[r2SCAN+rVV10] a-Ge–Te–S (46 at.% Ge, 5 at.% Te and 49 at.% S) (remark: a learned potential made the glass): mean Born effective charge of germanium = 2.22 e, mean Born effective charge of sulfur = -1.92 e, mean Born effective charge of tellurium = -1.44 e